At the DFT-r2SCAN level, strontium arsenate (space group R3̄m) shows a volume of 13.9 Å³/atom.

According to DFT-r2SCAN, YZn₂MoO₆ (space group P2₁/c) has a formation energy of -2.25 eV/atom.

At the r2SCAN+rVV10 level, MgSi2Se5 (space group C2/m) shows a formation energy of -0.69 eV/atom.

At the DFT-r2SCAN level, Ag2CrSi (space group P4mm) shows a volume of 14.8 Å³/atom.

According to DFT-r2SCAN, Na₃Os₂Sb₅ (space group P2₁/c) has a net magnetic moment of 0.00 μB/atom.

At the r2SCAN+U level, PtTiF₄ (space group P1̄) shows a formation energy of -2.90 eV/atom.

According to the RPA on the spins' coupling (on r2SCAN+U's orbitals), NaFeO2 (space group P41212) has a lead of parallel spins by the RPA of -303 meV per magnetic atom and a coupling across one anion by the RPA of -75.6 meV.

At the DFT-r2SCAN level, In₂NbO₅ (space group Pnma) shows a formation energy of -2.13 eV/atom.

At the DFT-r2SCAN level, KBC₂O₆ (space group C2) shows a formation energy of -1.84 eV/atom.

According to DFT-r2SCAN, GaAlO3 (space group R32) has a formation energy of -2.68 eV/atom.

At the r2SCAN+U level, CoGaNbO6 (space group P-1) shows a density of 5.94 g/cm³ and an energy above competing phases of 73 meV/atom.

According to r2SCAN+rVV10, Ac₂O₂Se (space group P3̄m1) has a net magnetic moment of 0.00 μB/atom.

At the DFT-HSE06 level, YSn₄Ta₃O₁₃ (space group P1) shows a calculated least direct gap of 2.56 eV.

At the DFT-r2SCAN level, Nb₁₀V₁₄GaSn₇H₂ (space group Cmmm) shows a net magnetic moment of 0.00 μB/atom.

According to DFT-r2SCAN, Fe₂Ga₂Te₅ (space group R3̄m) has a density of 5.78 g/cm³, a cohesive energy of 3.11 eV/atom and a states at Fermi level of 0.133 per eV per atom.

At the DD-r2SCANH with spin-orbit coupling level, BiGaO₃ (space group P6₃/mmc) shows a calculated band gap of 2.53 eV.